Simulation summary

According to rev-vdW-DF2, atomic Si on the stepped Mo(321) surface (1.8 Si atoms/nm², most stable site) has a height of Si above the clean surface's top atoms of 0.69 Å, a distance from Si to the nearest Mo of 2.53 Å and a Bader charge of Si of -0.40 e.

At the rev-vdW-DF2 level, Si in place of one Ni atom 5.2 Å below the ferromagnetic Ni(100) surface shows a height of Si above the clean surface's top atoms of -5.20 Å, a displacement of Si from the lattice site of 0.00 Å, a distance from Si to the nearest Ni of 2.45 Å, a Bader charge of Si of 0.48 e, a change in the slab's magnetic moment of -2.7 μB and a largest displacement of a host atom of 0.01 Å.